DFT results

[HSE] RbTl2HCl4 [Fmm2]: calculated E_gap = 3.52 eV
[HSE] CoPb2TeO6 [P-1]: calculated E_gap = 3.37 eV